ZrV3O8 in C2/m, -1% axial strain in the [010] direction by DFT (PBEsol) -> net magnetic moment 0.25 μB per atom